Calculated properties

At the hybrid DFT (HSE06) level, ordered Cs0.5Rb0.5AuO (Immm, no. 71) shows an average distance between Cs and its 4 nearest neighbours of 3.045 Å.